Simulation summary

PtS₂, isolated sheet by PBEsol -> mean in-plane Young's modulus of the sheet 82.76 N/m
spinel MgY2S4 (Fd-3m) by PBEsol -> density 3.257 g/cm³, mean distance to the nearest neighbour 2.547 Å, lattice constant a 11.04 Å, mean distance from the Y site to its 6 nearest neighbours 2.710 Å; vs observed: MgY2S4 (α, Yb3S4 type, Pnma): density 3.62 g/cm³ (low-temperature modification, direct density measurement)